Computed values

amorphous In-Ga-Zn oxide (In:Ga:Zn = 1:3:6), Ga atom (bonded to 5 O at 1.88 to 2.10 Å), defect-free, quenched sample 2 | HSE06 on r2SCAN geometries (remark: such values missed their lab check; a learned potential made the glass; the sign means little, as η is near 1) | ⁷¹Ga quadrupole coupling C_Q (eQV_zz/h): -20.1 MHz